Within HSE06 on r2SCAN geometries, a Zn atom (neighbours O at 1.80, 1.85 and 1.99 Å; nearest metal Zn at 2.85 Å; 2.4 Å from the defect) at an O vacancy (charge +2; the missing O was bonded to 2 In, 1 Ga and 1 Zn; nearest metals In at 2.3 Å, Zn at 2.4 Å, In at 2.4 Å, Ga at 2.7 Å and Zn at 3.2 Å) in amorphous InGaZnO4 quenched at 3 K/ps (remark: such values missed their lab check; a learned potential made the glass; the sign means little, as η is near 1) is found to have a zinc-67 quadrupolar coupling C_Q of 52.9 MHz and an electric-field-gradient (EFG) asymmetry η of 0.94.